When a 2D sheet of orthorhombic HRhS₂ (Pmn2₁) (3-layer-thick film) is calculated with HSE06+D3 (remark: doubtful: the k-points may have missed a band edge, or a crossing of bands), the computed band gap is 1.58 eV. When a neutral S interstitial in Ti2S3 (P-31c) (40-atom cell) is calculated with DFT-r2SCAN, the electronic density of states near the Fermi level (within about 0.4 eV) is 0.509 states/eV per atom. We ran PET-MAD-S 1.6+D3(BJ) (machine-learned potential) on the (110) surface plane of cubic francium scandium silver chloride (Fr₂ScAgCl₆) (Fm3̄m) (film thickness 14.7 Å) and found that its surface energy is 0.35 J/m². When the (001) surface of alpha-cristobalite SiO2 (P41212) (5.3 Å film) is calculated with DFT (LDA), the ionization energy is 8.12 eV. As measured, SiO2 (amorphous) has an ionisation energy of 9.4 eV.